Calculated properties

With r2SCAN, we obtain for zinc-blende SiGe (-0.5% biaxial strain in the (001) plane) a computed band gap of 0.71 eV. In experiments on Si0.5Ge0.5 (alloy, amorphous), the optical gap is 1.43 eV (film, hydrogenated a-Si,Ge:H, about 50 at.% Ge, magnetron sputtered, Tauc plot). With PBE, we obtain for InY2N3 (space group P-3m1) a computed minimum direct energy gap of 0.963 eV. Calculations on TiLi8O6 (space group R-3) with PBEsol (remark: doubtful) yield a conduction-band effective mass of 3.68 m_e. With PBE, we obtain for rhombohedral TiBaO3 a static k value of 31.5. As measured, TiBaO3 (R3m) has a static permittivity of 500 (trigonal perovskite, 173 to 203 K, approximate, below 100 MHz). Calculations on GaAlN2 (space group Ima2) with PBE yield a theoretical density of 4.623 g/cm^3, an average nearest-neighbor distance of 1.918 Å, a lattice parameter a of 6.326 Å, a lattice constant b of 6.326 Å and a lattice parameter c of 8.955 Å. With r2SCAN, we obtain for ZnAg2SiH8 (space group P3m1) (on the lattice of Ag2ZnGeH8) a computed band gap of 0.00 eV. Calculations on GeSi3C3Sn (space group P3m1) with SCAN (remark: doubtful: it includes the strain energy of another functional's geometry) yield a ΔEf of 0.33 eV/atom. Calculations on a sheet of SrHfSe6 with PBEsol yield a computed band gap of 0.00 eV. With r2SCAN, we obtain for AlCuIr (space group P3m1) (at 9 GPa) a lattice parameter a of 2.736 Å, a lattice parameter c of 6.002 Å, a theoretical density of 12.07 g/cm^3, an average nearest-neighbor distance of 2.502 Å and an average nearest-neighbor distance at the 12-coordinate Ir site of 2.656 Å. Calculations on Ta2O5 (space group I4/mmm) with PBEsol yield a lattice parameter a of 5.252 Å, a lattice parameter c of 9.590 Å, a theoretical density of 5.548 g/cm^3 and an average nearest-neighbor distance of 1.909 Å. Experimentally, Ta2O5 (phase not stated) has a density of 8.2 g/cm³ (given as specific gravity). Calculations on Ca5As3H (space group P6_3/mcm) (+2% biaxial strain in the (0001) plane) with PBEsol yield a lattice parameter a of 8.559 Å, a lattice parameter c of 6.462 Å, a theoretical density of 3.452 g/cm^3, an average nearest-neighbor distance of 2.846 Å, a shortest Ca nearest-neighbour distance of 2.663 Å and a largest Ca–ligand distance in the first coordination shell of 3.659 Å. Calculations on Al3Nb3C5 (space group P6_3/mmc) with SevenNet-0 (machine-learned potential) yield a bulk modulus K of 204 GPa. With SevenNet-l3i5 (machine-learned potential), we obtain for TiZr2Hf2O10 (space group R-3m) an elastic tensor component C44 of 142.5 GPa. Calculations on NbZrSr2O6 (space group P4/mmm) with vdW-DF (remark: doubtful: it includes the strain energy of another functional's geometry) yield a ΔEf of -3.28 eV/atom. Calculations on GaAs (-0.8% biaxial strain in the (001) plane) with GLLB-SC yield a conduction-band effective mass of 0.03 m_e. In experiments on unstrained GaAs (zincblende, F-43m), the electron mass is 0.065 m_e (300 K). With HSE06@PBE, we obtain for a sheet of GeAsSe (-1% uniaxial strain in its plane, at right angles to a shortest lattice vector) an ionization potential (IP) of 6.18 eV.